LaRh5 (P6/mmm): calculated and measured properties

Band gap. Calculations give 0.00 eV with DFT-r2SCAN, 0.00 eV with vdW-DF2, 0.00 eV with DFT (LDA), 0.00 eV with DFT-PBEsol and 0.00 eV with LAK. In the lab it is 0 eV (a metal, no gap).